ordered Al0.5Ga0.5P in P-4m2, 1/1 SL by GLLB-SC -> harmonic mean of the directional hole effective masses 0.314 mₑ
cubic tungstic oxide by DFT-PBE (remark: doubtful) -> harmonic mean of the directional hole effective masses 1.732 mₑ